Calculated properties

With PBEsol at r2SCAN's lattice, we obtain for Al on Si's site next to interstitial C in 4H-SiC (P63mc) (4H polytype, charge 0, Cs symmetry) a d(C–C) at the defect of 1.298 angstrom.